DFT results

We ran PBEsol on MgRh<sub>6</sub>SiAs<sub>3</sub> (P-6m2) and found that its electronic density of states near the Fermi level (within about 0.4 eV) is 0.453 states/eV per atom, its G<sub>VRH</sub> is 68.76 GPa, its modulus of elasticity (Hill average) is 185.4 GPa, its elastic stiffness coefficient c<sub>11</sub> is 314.8 GPa, its elastic stiffness coefficient c<sub>12</sub> is 151.4 GPa and its elastic stiffness coefficient c<sub>13</sub> is 162.7 GPa.
We ran HSE06 on MnAuAg (I4mm) and found that its net magnetization is 1.43 Bohr magnetons per atom.
We ran PET-MAD-S 1.6 (machine-learned potential) on MgTi<sub>2</sub>Ga<sub>2</sub> (P4/mbm) and found that its G<sub>VRH</sub> is 52.87 GPa, its modulus of elasticity (Hill average) is 133.6 GPa, its elastic stiffness coefficient c<sub>11</sub> is 169.6 GPa, its elastic stiffness coefficient c<sub>12</sub> is 21.67 GPa, its elastic stiffness coefficient c<sub>13</sub> is 89.05 GPa and its elastic stiffness coefficient c<sub>33</sub> is 110.3 GPa.
We ran PET-OMat-S (machine-learned potential) on NiAl2B2 (P4/mbm) and found that its average volume per atom is 9.7 Å^3/atom.
When a (010) slab of CdHg<sub>4</sub>SSe<sub>4</sub> (Imm2) (6.5-Å-thick slab) is calculated with LDA (remark: doubtful: it includes the strain energy of another functional's geometry), the surface energy γ is 0.44 J/m2.
When PtCd<sub>4</sub> (I4/m) is calculated with RPA@r2SCAN, the E<sub>f</sub> is -0.21 eV/atom.
When a (001) slab of TiTaB<sub>3</sub> (Cmcm) (10.7-Å-thick slab) is calculated with HSE03 (remark: doubtful: it includes the strain energy of another functional's geometry), the surface energy γ is 3.96 J/m2.
We ran PBEsol on the (11-20) surface of AuAg4In (P3m1) (8.9 Å film) and found that its surface energy γ is 0.89 J/m2.